First-principles data

According to DFT (r2SCAN), a neutral Sc interstitial in Sc6PtBi2 in P31m (27-atom host supercell, chemical potentials taken from the elemental phases) has a ΔE_f of 2.50 eV.